First-principles data

Calculations on the reaction ScCp3* → ScCp2* + (Cp)* on Al/Sc-terminated Al3Sc(111) precovered with 15.3 Al per nm² (surface cell area 2.03 nm²) with harmonic transition-state theory on r²SCAN+rVV10//rev-vdW-DF2 (remark: the same calculation in rev-vdW-DF2 missed its lab check on clean surfaces' barriers; the surface itself rearranges; the layer rearranges into a higher form than its reference, and a lower one may exist; only an estimate, as no saddle converged; may be too fast, as any rise to the separated fragments isn't counted) yield a log10 of the forward rate coefficient in s⁻¹ at 200 °C of 5.9, a log10 of the forward rate coefficient in s⁻¹ at 300 °C of 7.0, a log10 of the forward rate coefficient in s⁻¹ at 400 °C of 7.7 and a log10 of the reaction probability per gas-surface collision at 300 °C of -2.3. Calculations on the reaction H2* → 2 H* on Ni-terminated δ-Ni2Si(100) (axes b < a < c) precovered with 5.7 Cl per nm² (surface cell area 1.05 nm²) with harmonic transition-state theory on r²SCAN+rVV10//rev-vdW-DF2 (remark: the same calculation in rev-vdW-DF2 missed its lab check on clean surfaces' barriers; the barrier may be too high, as the path starts above the reactants' lowest state) yield a log10 of the forward rate coefficient in s⁻¹ at 200 °C of 9.0, a log10 of the forward rate coefficient in s⁻¹ at 300 °C of 9.7, a log10 of the forward rate coefficient in s⁻¹ at 400 °C of 10.1, a log10 of the backward rate constant in site⁻¹ s⁻¹ at 300 °C and unit coverages of 9.3 and a log10 γ (reaction probability per gas-phase collision with the surface, no blocking by the layer, 300 °C) of 0.0. With harmonic transition-state theory on optB88-vdW//rev-vdW-DF2, we obtain for the reaction SiH3Cl* → SiH2Cl* + H* on Si-terminated CoSi2(111) precovered with 3.4 (EtCp) per nm² (surface cell area 1.49 nm²) (remark: the same calculation in rev-vdW-DF2 missed its lab check on clean surfaces' barriers; the layer has a lower arrangement that the search missed; DFT didn't follow the whole path) a log10 of the forward rate coefficient in s⁻¹ at 200 °C of -4.4, a log10 of the forward rate coefficient in s⁻¹ at 300 °C of -1.7, a log10 of the forward rate coefficient in s⁻¹ at 400 °C of 0.2 and a log10 γ (reaction probability per gas-phase collision with the surface, no blocking by the layer, 300 °C) of -13.6. Calculations on CH2CCH2_ads → CH2CCH_ads + H_ads on aluminum-terminated NiAl(100) with harmonic transition-state theory on RPBE//rev-vdW-DF2 yield a log10 of the forward rate coefficient in s⁻¹ at 200 °C of 2.6, a log10 of the forward rate coefficient in s⁻¹ at 300 °C of 4.4, a log10 of the forward rate coefficient in s⁻¹ at 400 °C of 5.7, a log10 of the backward rate constant in site⁻¹ s⁻¹ at 300 °C and unit coverages of 2.5 and a log10 of the reaction probability per gas-surface collision at 300 °C of 0.0. With harmonic transition-state theory on rev-vdW-DF2, we obtain for the elementary step SiH2Cl2* → SiH2Cl* + Cl* on CoSi(100) (Co/Si termination, Si precoverage 13.7 nm⁻²) (surface cell area 1.17 nm²) (remark: this method missed its lab check on clean surfaces' barriers) a log10 of the forward rate coefficient in s⁻¹ at 200 °C of 5.7, a log10 of the forward rate coefficient in s⁻¹ at 300 °C of 6.8, a log10 of the forward rate coefficient in s⁻¹ at 400 °C of 7.6, a log10 of the backward rate constant in site⁻¹ s⁻¹ at 300 °C and unit coverages of -2.0 and a log10 of the reaction probability per gas-surface collision at 300 °C of -5.7. Calculations on the reaction SiHC(CH3)(NCH3)2* → Me-amd* + SiH* on Co(0001) (Me-amd: N,N'-dimethylacetamidinate) with harmonic transition-state theory on RPBE//rev-vdW-DF2 (remark: the saddle has no imaginary mode on a rigid slab) yield a log10 of the forward rate coefficient in s⁻¹ at 200 °C of 11.4, a log10 of the forward rate coefficient in s⁻¹ at 300 °C of 11.6, a log10 of the forward rate coefficient in s⁻¹ at 400 °C of 11.8 and a log10 of the backward rate constant in site⁻¹ s⁻¹ at 300 °C and unit coverages of -6.2. Calculations on the elementary step Rh(CH2CHCH2)(CO)2* → Rh(CH2CHCH)(CO)2* + H* on NH-covered Rh(111) with 6.0 preadsorbed NH per nm² (surface cell area 1.01 nm²) with harmonic transition-state theory on r²SCAN+rVV10//rev-vdW-DF2 (remark: the same calculation in rev-vdW-DF2 missed its lab check on clean surfaces' barriers; the layer rearranges into a higher form than its reference, and a lower one may exist; the slab's lower magnetic state isn't used; may be too fast, as any rise to the separated fragments isn't counted) yield a log10 of the forward rate coefficient in s⁻¹ at 200 °C of 4.3, a log10 of the forward rate coefficient in s⁻¹ at 300 °C of 5.8, a log10 of the forward rate coefficient in s⁻¹ at 400 °C of 6.8 and a log10 γ (reaction probability per gas-phase collision with the surface, no blocking by the layer, 300 °C) of 0.0. With harmonic transition-state theory on r²SCAN+rVV10//rev-vdW-DF2, we obtain for AlBrCl2* dissociation to AlCl2* + Br* on the (110) face of Al-terminated D0₂₃ (ZrAl3-type) ZrAl3 (remark: the same calculation in rev-vdW-DF2 missed its lab check on barriers) a log10 of the forward rate coefficient in s⁻¹ at 200 °C of 11.8, a log10 of the forward rate coefficient in s⁻¹ at 300 °C of 12.0, a log10 of the forward rate coefficient in s⁻¹ at 400 °C of 12.1, a log10 of the backward rate constant in site⁻¹ s⁻¹ at 300 °C and unit coverages of 11.0 and a log10 of the reaction probability per gas-surface collision at 300 °C of 0.0. Calculations on H2O* → OH* + H* on Ru(10-15) at a TMM precoverage of 2.2 nm⁻² (1.35 nm² cell, tmm: trimethylenemethane) with harmonic transition-state theory on RPBE//rev-vdW-DF2 (remark: the layer rearranges into a lower form than its reference; the layer has a lower arrangement that the search missed; counts from the reactant's rearranged layer; the search may have missed a lower arrangement of the layer) yield a log10 of the forward rate coefficient in s⁻¹ at 200 °C of 6.4, a log10 of the forward rate coefficient in s⁻¹ at 300 °C of 7.5 and a log10 of the forward rate coefficient in s⁻¹ at 400 °C of 8.3. With harmonic transition-state theory on rev-vdW-DF2, we obtain for the breakup of surface-bound HCOOH into adsorbed HCO and OH fragments on the (321) face of molybdenum already carrying 3.0 (CH3)3CN per square nanometer (surface cell area 1.67 nm²) (remark: this method missed its lab check on clean surfaces' barriers; the layer rearranges into a lower form than its reference; the layer has a lower arrangement that the search missed; counts from the reactant's rearranged layer; the top may be too high, as its layer is in a higher form than the reactant's; the search may have missed a lower arrangement of the layer) a log10 of the forward rate coefficient in s⁻¹ at 200 °C of 9.6, a log10 of the forward rate coefficient in s⁻¹ at 300 °C of 10.2 and a log10 of the forward rate coefficient in s⁻¹ at 400 °C of 10.7. Calculations on I loss from adsorbed AlI3 to give AlI2* and I* on the Al/Ir termination of IrAl(110) after preadsorption of 7.8 Cl atoms nm⁻² (surface cell area 1.02 nm²) with harmonic transition-state theory on r²SCAN+rVV10//rev-vdW-DF2 (remark: the same calculation in rev-vdW-DF2 missed its lab check on clean surfaces' barriers; the layer rearranges into a higher form than its reference, and a lower one may exist; the barrier may be too high, as the path starts above the reactants' lowest state; the saddle is mainly another motion than the bond's breaking; may be too fast, as any rise to the separated fragments isn't counted) yield a log10 of the forward rate coefficient in s⁻¹ at 200 °C of 8.0, a log10 of the forward rate coefficient in s⁻¹ at 300 °C of 8.8 and a log10 of the forward rate coefficient in s⁻¹ at 400 °C of 9.3. Calculations on the surface reaction cyclo[CH(SiH3)CHCHCHCH]* → (C5H5)* + SiH3* over the Si-terminated (110) plane of Mo5Si3 with harmonic transition-state theory on r²SCAN+rVV10//rev-vdW-DF2 (remark: the same calculation in rev-vdW-DF2 missed its lab check on barriers; it probably has a faster way to split) yield a log10 of the forward rate coefficient in s⁻¹ at 200 °C of 1.5, a log10 of the forward rate coefficient in s⁻¹ at 300 °C of 3.6, a log10 of the forward rate coefficient in s⁻¹ at 400 °C of 5.2, a log10 of the backward rate constant in site⁻¹ s⁻¹ at 300 °C and unit coverages of 0.5 and a log10 of the reaction probability per gas-surface collision at 300 °C of 0.0. Calculations on the elementary step CH3CH(CH3)OH* → CH3C(CH3)OH* + H* on CO-covered Ir(111) with 7.8 preadsorbed CO per nm² (surface cell area 1.03 nm²) with harmonic transition-state theory on RPBE//rev-vdW-DF2 (remark: the layer rearranges into a higher form than its reference, and a lower one may exist; the barrier may be too high, as the path starts above the reactants' lowest state; the barrier may be too low, as DFT didn't follow the whole path; may be too fast, as any rise to the separated fragments isn't counted; the reactant is unbound in this method, so this means little) yield a log10 of the forward rate coefficient in s⁻¹ at 200 °C of 6.1, a log10 of the forward rate coefficient in s⁻¹ at 300 °C of 7.3 and a log10 of the forward rate coefficient in s⁻¹ at 400 °C of 8.2. Calculations on the elementary step cyclo[C(CH3)(NCH3)N(CH3)SiH]* → cyclo[C(CH3)(NCH3)N(CH3)Si]* + H* on NiSi(010) with mixed Ni/Si termination (lattice setting b < a < c) with harmonic transition-state theory on RPBE//rev-vdW-DF2 (remark: only an estimate, as no saddle converged) yield a log10 of the forward rate coefficient in s⁻¹ at 200 °C of 10.7, a log10 of the forward rate coefficient in s⁻¹ at 300 °C of 11.0 and a log10 of the forward rate coefficient in s⁻¹ at 400 °C of 11.2. With harmonic transition-state theory on r²SCAN+rVV10//rev-vdW-DF2, we obtain for N(CH3)2* → CH3NCH2* + H* on θ-CuAl2(101) (Al/Cu-terminated) (remark: the same calculation in rev-vdW-DF2 missed its lab check on barriers) a log10 of the forward rate coefficient in s⁻¹ at 200 °C of -2.5, a log10 of the forward rate coefficient in s⁻¹ at 300 °C of 0.3, a log10 of the forward rate coefficient in s⁻¹ at 400 °C of 2.3 and a log10 of the backward rate constant in site⁻¹ s⁻¹ at 300 °C and unit coverages of 3.6. With harmonic transition-state theory on optB88-vdW//rev-vdW-DF2, we obtain for the reaction HCl* → Cl* + H* on Si-terminated NiSi2(111) precovered with 15.6 Ni per nm² (surface cell area 1.15 nm²) (remark: the same calculation in rev-vdW-DF2 missed its lab check on clean surfaces' barriers) a log10 of the forward rate coefficient in s⁻¹ at 200 °C of 12.0, a log10 of the forward rate coefficient in s⁻¹ at 300 °C of 12.0, a log10 of the forward rate coefficient in s⁻¹ at 400 °C of 12.0, a log10 of the backward rate constant in site⁻¹ s⁻¹ at 300 °C and unit coverages of 8.6 and a log10 of the reaction probability per gas-surface collision at 300 °C of 0.0. Calculations on the reaction AlH(CH3)2Cl* + Cu* → Al(CH3)2Cl* + CuH* on Al/Cu-terminated η2-CuAl(001) (axes b < c < a) with harmonic transition-state theory on r²SCAN+rVV10//rev-vdW-DF2 (remark: the same calculation in rev-vdW-DF2 missed its lab check on barriers; the saddle is only one stage's, and another may be higher; DFT didn't follow the whole path) yield a log₁₀(k1/s⁻¹), forward step, per site with θ = 1 for each adsorbed reactant, T = 200 °C of 10.3, a log₁₀(k1/s⁻¹), forward step, per site with θ = 1 for each adsorbed reactant, T = 300 °C of 10.7, a log₁₀(k1/s⁻¹), forward step, per site with θ = 1 for each adsorbed reactant, T = 400 °C of 10.9 and a log10 of the backward rate constant in site⁻¹ s⁻¹ at 300 °C and unit coverages of 4.8. With harmonic transition-state theory on optB88-vdW//rev-vdW-DF2, we obtain for the reaction Hf(NH2)CpCl* → HfCp(NH)Cl* + H* on Hf/N-terminated HfN(100) (remark: the same calculation in rev-vdW-DF2 missed its lab check on barriers; the barrier may be too low, as DFT didn't follow the whole path) a log10 of the forward rate coefficient in s⁻¹ at 200 °C of 4.0, a log10 of the forward rate coefficient in s⁻¹ at 300 °C of 5.6, a log10 of the forward rate coefficient in s⁻¹ at 400 °C of 6.7 and a log10 of the backward rate constant in site⁻¹ s⁻¹ at 300 °C and unit coverages of 0.0. Calculations on the reaction SiH2Cl2* → SiH2Cl* + Cl* on Si-terminated NbSi2(10-12) precovered with 3.9 N(CH3)2 per nm² (1.53 nm² cell) with harmonic transition-state theory on r²SCAN+rVV10//rev-vdW-DF2 (remark: the same calculation in rev-vdW-DF2 missed its lab check on clean surfaces' barriers; an adsorbed state may be short-lived; it may split as it lands; the barrier may be far too high, as the path may not begin at the reactant's lowest pose; the layer rearranges into a higher form than its reference, and a lower one may exist; getting through the layer probably has a higher barrier; the saddle is mainly another motion than the bond's breaking; further bonds break past the saddle) yield a log10 of the forward rate coefficient in s⁻¹ at 200 °C of 8.6, a log10 of the forward rate coefficient in s⁻¹ at 300 °C of 9.1 and a log10 of the forward rate coefficient in s⁻¹ at 400 °C of 9.5. Calculations on the dissociation of adsorbed cyclo[C(CH3)(SiI2)CHCHCHCH] into adsorbed cyclo[C(CH3)(SiI)CHCHCHCH] and adsorbed I on the Si-terminated (210) surface of HfSi (cell axes ordered b < c < a) with harmonic transition-state theory on r²SCAN+rVV10//rev-vdW-DF2 (remark: the same calculation in rev-vdW-DF2 missed its lab check on barriers) yield a log10 of the forward rate coefficient in s⁻¹ at 200 °C of 12.1, a log10 of the forward rate coefficient in s⁻¹ at 300 °C of 12.4, a log10 of the forward rate coefficient in s⁻¹ at 400 °C of 12.5 and a log10 of the backward rate constant in site⁻¹ s⁻¹ at 300 °C and unit coverages of 9.1. With harmonic transition-state theory on rev-vdW-DF2, we obtain for the reaction TaHCp2* → TaCp2* + H* on N-terminated ε-TaN(10-11) (remark: this method missed its lab check on barriers; an adsorbate's ring lies on the surface, and has nearly left its metal) a log10 of the forward rate coefficient in s⁻¹ at 200 °C of 8.8, a log10 of the forward rate coefficient in s⁻¹ at 300 °C of 9.6 and a log10 of the forward rate coefficient in s⁻¹ at 400 °C of 10.2. With harmonic transition-state theory on rev-vdW-DF2, we obtain for the reaction Ti(N(CH3)2)2Cl2* → Ti(CH3NCH2)(N(CH3)2)Cl2* + H* on Al-terminated Al3Ti(110) precovered with 17.1 Al per nm² (surface cell area 1.4 nm²) (remark: this method missed its lab check on clean surfaces' barriers; may be too fast, as any rise to the separated fragments isn't counted) a log10 of the forward rate coefficient in s⁻¹ at 200 °C of 1.3, a log10 of the forward rate coefficient in s⁻¹ at 300 °C of 3.3, a log10 of the forward rate coefficient in s⁻¹ at 400 °C of 4.7 and a log10 of the reaction probability per gas-surface collision at 300 °C of -8.4. With harmonic transition-state theory on RPBE//rev-vdW-DF2, we obtain for the reaction SiClN(CH3)2* → SiN(CH3)2* + Cl* on Sc/Si-terminated ScSi(010) (axes c < a < b) (remark: the saddle is mainly another motion than the bond's breaking) a log10 of the forward rate coefficient in s⁻¹ at 200 °C of 12.0, a log10 of the forward rate coefficient in s⁻¹ at 300 °C of 12.0, a log10 of the forward rate coefficient in s⁻¹ at 400 °C of 12.0 and a log10 of the backward rate constant in site⁻¹ s⁻¹ at 300 °C and unit coverages of -1.8. With harmonic transition-state theory on r²SCAN+rVV10//rev-vdW-DF2, we obtain for the reaction Zr(cyclo[CCHCHCHCH])CpCl2* → ZrCpCl2* + cyclo[CCHCHCHCH]* on Si-terminated ZrSi2(021) (axes c < a < b) (remark: the same calculation in rev-vdW-DF2 missed its lab check on barriers; the saddle has no imaginary mode on a rigid slab; the barrier may be too low, as DFT didn't follow the whole path; DFT didn't follow the whole path) a log10 of the forward rate coefficient in s⁻¹ at 200 °C of -3.2, a log10 of the forward rate coefficient in s⁻¹ at 300 °C of -0.4, a log10 of the forward rate coefficient in s⁻¹ at 400 °C of 1.7 and a log10 of the backward rate constant in site⁻¹ s⁻¹ at 300 °C and unit coverages of -3.8.